Pb2CaTa3O9 (P4/mmm), biaxial ε_∥ = +0.5%, (001) plane by PET-MAD-S 1.6 (machine-learned potential) → E_strained − E_unstrained 0.819 meV per atom, mean in-plane stress (negative in compression) 1.973 GPa
plumbous oxide, isolated sheet by DFT-HSE06 → calculated bandgap 3.6 eV
In5AlP6 (P-4m2) by GFN1-xTB (tight binding) → Hill shear modulus 26.86 GPa, Young's modulus (Voigt–Reuss–Hill average) 71.35 GPa, second-order elastic constant C11 110.9 GPa, second-order elastic constant C12 41.58 GPa, second-order elastic constant C13 57.15 GPa, second-order elastic constant C33 88.90 GPa
MgY2SnS6 (P-6m2) by PW91 → calculated bandgap 0.0 eV